the rubidium beryllium phosphate(100) surface (space group Pna21) was studied in r2SCAN, where its E_surf equals 0.55 J m⁻².
Within r2SCAN, the PtPHS(110) surface (space group Pc) (remark: may be polar) is found to have an E_surf of 0.70 J m⁻².
The (001) surface of ScAlO3 (space group Pnma) was studied in r2SCAN, where its E_surf equals 0.66 J m⁻².
the Sn20Te9S30Cl20(001) surface (space group P1) was studied in r2SCAN+rVV10, where its E_surf equals 0.14 J m⁻².
Within r2SCAN+rVV10, the BeAl2Se4(102) surface (space group I-4) is found to have an E_surf of 0.77 J m⁻².
Within r2SCAN, the (100) surface of Ba2Sn (space group C2/m) (remark: perhaps lowered by a distortion) is found to have an E_surf of 0.52 J m⁻².
Within r2SCAN, the Ce3N4(211) surface (space group I-43d) is found to have an E_surf of 1.16 J m⁻².
The (110) surface of BeAlCrSe4 (space group Imma) was studied in r2SCAN, where its E_surf equals 0.58 J m⁻².
The (10-12) surface of WBe2 (space group P63/mmc) was studied in r2SCAN, where its E_surf equals 3.67 J m⁻².
Within r2SCAN+rVV10, the Pd2Pt(001) surface (space group C2/m) is found to have an E_surf of 1.99 J m⁻².
Within r2SCAN, the (10-11) surface of ReB2-type RuB2 (space group P63/mmc) is found to have an E_surf of 2.48 J m⁻².
A (511) slab of Cs4Al2O4(O2) (space group C2) was studied in r2SCAN, where its E_surf equals 0.51 J m⁻².